Simulation summary

We ran transition-state theory with Eckart tunneling on PBE0-D3(BJ)//ωB97X-D3(BJ) on the gas-phase formation of RhBrCl₂ and HCl from RhCl₃ and HBr by protonolysis (remark: the same calculation in ωB97M-V missed its lab check on rates; a ground state's spin is unsure; overstated, as the saddle lies below the reactants) and found that its log10 of the bimolecular rate constant in cm³/(molecule·s) at 100 °C (high-pressure limit) is -9.7, its log10 of the bimolecular rate constant in cm³/(molecule·s) at 200 °C (high-pressure limit) is -10.1, its log10 of the bimolecular rate constant in cm³/(molecule·s) at 300 °C (high-pressure limit) is -10.5 and its log10 of the bimolecular rate constant in cm³/(molecule·s) at 400 °C (high-pressure limit) is -10.8.
We ran r²SCAN with half a core hole on an O atom (neighbours Zn at 1.94 Å (which has 4 O), Zn at 1.96 Å (4 O), Zn at 2.01 Å (4 O), Zn at 2.01 Å (3 O); 2.4 Å from the defect) at an O vacancy (charge 0; the missing O was bonded to 2 In and 1 Zn; nearest metals Zn at 1.2 Å, In at 1.9 Å, In at 2.1 Å, Zn at 3.2 Å and Zn at 3.4 Å) in amorphous indium-zinc oxide (1:3 In:Zn) (broadened by 1 eV, energy scale aligned to the experimental peak of ZnO) (remark: not checked against measurements; a learned potential made the glass) and found that its oxygen K-edge photoabsorption cross section at peak 1 of 4 is 1.25 Mb, its O K-edge XAS intensity at the top of peak 2 of 4 (as a cross section) is 0.82 Mb, its O K-edge XAS peak height (absolute cross section, 3rd of 4 peaks) is 0.68 Mb and its O K-edge XAS intensity at the top of peak 4 of 4 (as a cross section) is 0.55 Mb.
We ran optB86b-vdW on r²SCAN geometries on a Bi$_\text{Ti}$ center in TiAlN$_{2}$ (I4$_{1}$/amd, No. 141) (alloy with ordered site occupancies) (remark: not checked against measurements) and found that its heat of solution of bismuth (references: bulk Bi and bulk Ti) is 9.66 eV.
We ran HSE06 + transition-state theory with r²SCAN prefactors on interstitial O in amorphous In-Ga oxide (In:Ga = 3:1) (mean over sites) (remark: a learned potential made the glass; not checked against measurements; it may sooner change its charge at most sites; a lower hop is often missed) and found that its decimal logarithm of the lowest-barrier hop rate per second for the O–O dimer bond shifting to another pair of O, charge 0, at 100 °C is -5.9, its decimal logarithm of the lowest-barrier hop rate per second for the O–O dimer bond shifting to another pair of O, charge 0, at 250 °C is -0.4 and its decimal logarithm of the lowest-barrier hop rate per second for the O–O dimer bond shifting to another pair of O, charge 0, at 400 °C is 2.7.
We ran r2SCAN on the recoil ejection of Cl from the surface of MoS$_{2}$ monolayer with 2.9 added Cl atoms/nm² (Cl recoil perpendicular to and away from the surface, outermost site, 1 Cl–Mo surface bond, cell area 1.40 nm², 0 K) (remark: not checked against measurements) and found that its energy to remove a neutral Cl atom to infinity without relaxation is 3.19 eV.
When a Ga atom (bonded to 4 O; 3.70 Å from the defect) at an O vacancy (charge +2; the missing O was bonded to 2 In and 1 Ga; nearest metals In at 2.3 Å, In at 2.3 Å, Ga at 3.2 Å, Ga at 3.3 Å and Ga at 3.3 Å) in amorphous oxide with a metal composition of In:Ga:Zn = 1:1:2 is calculated with r2SCAN (remark: such values missed their lab check; a learned potential made the glass; includes a lasting rearrangement of the glass), the ⁷¹Ga C_Q is 8.3 MHz and the quadrupole asymmetry parameter η is 0.21.
We ran DD-r²SCAN on a nearest-neighbor N$_\text{As}$–Sn$_\text{Ga}$ pair in GaAs (minimum-energy configuration at every charge state) and found that its lowest eigenvalue of the elastic dipole tensor in charge state 0 (positive for lattice expansion) is -8.9 eV, its intermediate principal elastic dipole component, charge 0 (sign convention: positive = expansive) is -8.9 eV and its elastic dipole tensor, max. principal value (q = 0, > 0 for expansion) is -1.1 eV.
We ran r²SCAN-D4//ωB97X-D3(BJ) on the gas-phase dissociation Sc(NH2)(NEtMe)2 → Sc(NEtMe)2 + NH2 (remark: not checked against measurements) and found that its bond strength (BDE, 0 K) is 4.13 eV.
When W on C's site in Si2CN4 (Aea2) is calculated with DD-RSH-CAM (remark: a further charge may be stable; the carriers may be the host's own; a charge may not be stable), the lowest stable charge state q is -4 e.
We ran ωB97X-D3(BJ) on the transition state for gas-phase ligand exchange between MoBr$_{4}$ and SiCl$_{4}$ to give MoBr$_{3}$Cl and SiBrCl$_{3}$ (along the triplet reaction path) and found that its d(Mo–Br) of the breaking bond is 2.59 angstrom, its bond order (Mayer) of the Mo–Br bond undergoing cleavage is 0.65, its d(Si–Cl) of the breaking bond is 2.28 angstrom, its bond order (Mayer) of the Si–Cl bond undergoing cleavage is 0.70, its r_Mo–Cl (forming bond) is 2.37 angstrom and its Mayer bond order between the bond-forming Mo and Cl atoms is 0.69.
When monoclinic (P21/c) Hf0.5Zr0.5O2 with Mg on 6.25% of the cation sites and W on 6.25% of the cation sites (stress-free, one quasi-random Hf14Zr14Mg2W2O64 cell) is calculated with r²SCAN+rVV10 (remark: not checked against measurements), the ΔE relative to the polar Pca2_1 phase is -32.9 meV per formula unit.
We ran r2SCAN on an O atom (bonded to 1 In and 2 Ga at 1.98 to 2.05 Å) in amorphous indium-gallium oxide (2:1 In:Ga) (defect-free quenched configuration #8) (remark: such values missed their lab check; a learned potential made the glass) and found that its ¹⁷O quadrupolar coupling constant C_Q is 5.24 MHz and its quadrupole asymmetry parameter η is 0.51.
We ran ωB97X-D3(BJ) on gaseous Se(tBu)2⁺ (doublet, cation of: bis(tert-butyl)selenium) and found that its Hirshfeld partial charge on selenium is 0.46 e, its Hirshfeld charge on each tert-butyl ligand is 0.27 e, its integrated spin density on the Se atom (Hirshfeld partitioning) is 0.85 and its Hirshfeld spin population on each tert-butyl ligand is 0.08.
When oxygen interstitial (O_i) in a-In-Ga-Zn-O with In:Ga:Zn = 1:2:1 is calculated with HSE06 (relaxed in HSE06) (remark: a learned potential made the glass; not checked against measurements, and a related check on crystals missed), the σ of ε(-1/-2) over sites is 0.23 eV and the site-to-site standard deviation of the charge transition level ε(-1/-2) relative to the VBM is 0.29 eV.
When a N$_\text{O}$ center in sinoite (Si$_{2}$N$_{2}$O) (charge 0, Cs symmetry, atom: the defect's N, with 2 Si as neighbours) is calculated with PBEsol at r²SCAN's lattice, the highest local vibrational mode (LVM) frequency with only this atom allowed to move is 1013 cm-1.
When a surface O atom (bonded to H and Si, and to Al of the adsorbate; 0.1 Å below the adsorbate-free surface's top heavy atom) beside the adsorbed product of the step O-H* + O-AlCl2* → (O)2AlCl* + HCl (earlier: AlCl3 monomer binds at O-H and loses Cl as HCl) on α-cristobalite SiO2(101) with 4.9 single silanols per nm² (coverage 0.61 per nm²) is calculated with r²SCAN on r²SCAN+rVV10 geometries (remark: the product may have lower forms), the Bader charge on O in the ground state is -1.53 e and the net Bader charge of the core-ionized oxygen atom, core-hole charge included is -0.90 e.
We ran TASK on r²SCAN+rVV10 geometries on 2H-MoTe$_{2}$:I (P63/mmc, [I] = 5.4×10²⁰ cm⁻³, 2.08% of Te sites) (ordered uncharged dopants in a bulk layered crystal, r2SCAN+rVV10-optimized lattice of the undoped material, spin-orbit effects ignored) (remark: not checked against measurements) and found that its Fermi level position above the conduction band edge of the undoped host in the rigid-band approximation (RBA) at the same electron count is 0.073 eV and its DOS(E$_{F}$) of the pristine host under equivalent rigid-band electron doping is 1.2e+22 per eV per cm³.
We ran r²SCAN on HSE06 geometries on a Ru$_\text{Ga}$ center in GaN (charge +2, spin 1/2, about Cs symmetry, nucleus: Ga with 4 N at 1.92 to 2.05 Å, 3.24 Å from the atom with the most spin, mean of 2 alike) (remark: the isotropic part lacks core polarization; in a test radical the isotropic part was over 25% off the all-electron value) and found that its isotropic hyperfine parameter a(⁶⁹Ga) is 38.9 MHz and its axial hyperfine coupling constant b of ⁶⁹Ga (with A∥ = a + 2b) is 7.26 MHz.
When gaseous Sn(acac) (name: (acetylacetonato)tin) is calculated with G0W0@ωB97X-D3(BJ)//ωB97X-D3(BJ) (remark: not checked against measurements), the vertical ionization energy from occupied level 13 (counted from the HOMO, degenerate levels as one) is 14.9 eV, the vertical ionization energy from occupied level 14 (counted from the HOMO, degenerate levels as one) is 15.3 eV, the vertical ionization energy from occupied level 15 (counted from the HOMO, degenerate levels as one) is 15.5 eV, the vertical ionization energy from occupied level 16 (counted from the HOMO, degenerate levels as one) is 16.5 eV, the vertical ionization energy from occupied level 17 (counted from the HOMO, degenerate levels as one) is 16.8 eV and the vertical ionization energy from occupied level 18 (counted from the HOMO, degenerate levels as one) is 18.5 eV.
We ran r2SCAN on an O atom (of a hydroxyl; neighbours Zn at 2.01 Å (which has 4 O), Zn at 2.14 Å (4 O), In at 2.49 Å (6 O); H at 0.976 Å; 0.98 Å from the defect) at interstitial H (charge +1; as a hydroxyl; nearest metals Zn at 2.4 Å, Zn at 2.4 Å, Zn at 2.6 Å, Zn at 2.6 Å and In at 2.7 Å) in amorphous indium-zinc oxide (1:5 In:Zn) (remark: not checked against measurements; a learned potential made the glass; without the cell's charged background, about 0.2 eV higher per unit of positive charge; with the core hole its sign may differ) and found that its O 1s binding energy shift in the initial-state approximation, relative to the O mean in the pristine film is 1.26 eV and its initial-state ΔBE(O 1s) vs. the same atom without the defect is 1.36 eV.
When the recoil ejection of HfF from the surface of amorphous HfO$_{2}$ surface with 6.7 nm⁻² OH, modified by OH→F replacement at 6.7 nm⁻² (25.7 eV recoil along the outward surface normal applied to HfF as a unit, bridging ligands included, 4 Hf-O, 2 Hf-F and 1 F-Hf surface bonds, Hf 3.49 Å beneath the topmost atom, 1.19 nm² supercell, T = 0 K, single MD trajectory, fragment taken as the kicked atoms with any ligands carried along, less any that detached) is calculated with r²SCAN molecular dynamics (remark: a learned potential made the glass), the local magnetic moment of the ejected fragment (atomic spheres) at 237.01 fs is 0.00 μB, the local magnetic moment of the ejected fragment (atomic spheres) at 269.33 fs is 0.00 μB and the local magnetic moment of the ejected fragment (atomic spheres) at 302.95 fs is 0.00 μB.
When SiBrCl2 adsorbed on Si-terminated HfSi(210) (axes b < c < a) is calculated with optB88-vdW//rev-vdW-DF2 (remark: the same calculation in rev-vdW-DF2 missed its lab check; some starts fell apart, so it may be short-lived), the formation energy relative to HCl(g), SiH$_{4}$(g), HBr(g) and H$_{2}$(g) is -4.49 eV.
We ran HSE06 on r²SCAN geometries on an H atom (neighbours Ga at 1.59 Å (which has 3 O); nearest O at 2.56 and 2.75 Å) at an O vacancy holding one H (charge -1; as H on metal; the missing O was bonded to 2 In and 1 Ga; nearest metals Ga at 2.0 Å, In at 2.4 Å, In at 2.4 Å, Zn at 3.1 Å and Ga at 3.1 Å) in amorphous oxide with a metal composition of In:Ga:Zn = 2:1:3 (remark: such values missed their lab check, which had only other elements; a learned potential made the glass; it may ionize in a larger cell; metals trap two of the electrons, and in HSE06 such forms are almost never as stable as charge +1; includes a lasting rearrangement of the glass) and found that its electric quadrupole coupling constant C_Q of the ²H nucleus is 0.072 MHz and its quadrupole asymmetry parameter η is 0.10.
When a nearest-neighbor N$_\text{i}$–V$_\text{Ag}$ pair in Ag (Fm-3m, No. 225) is calculated with RPBE + defect scattering theory, the dρ_0/dc (c → 0) is 10.3 μΩ cm per at.%.